Compound & Symmetry & Case & Functional & Remark & Result \\
\hline
IrSc₃O₆ & R3̄, no. 148 & holes & HSE06+SOC & The holes are so heavy that they may hop rather than move in bands, which the calculation assumes & Seebeck coefficient at 900 K (doping 1e+18 per cm³) 829 μV/K; Seebeck coefficient at 900 K (doping 1e+19 per cm³) 630 μV/K; Seebeck coefficient at 900 K (doping 1e+20 per cm³) 431 μV/K; Seebeck coefficient at 900 K (doping 1e+21 per cm³) 229 μV/K \\
InAgSeS & Cc, no. 9 & mobile electrons & HSE06+SOC & - & Seebeck coefficient at 900 K (doping 1e+18 per cm³) -389 μV/K; Seebeck coefficient at 900 K (doping 1e+19 per cm³) -202 μV/K; Seebeck coefficient at 900 K (doping 1e+20 per cm³) -72 μV/K \\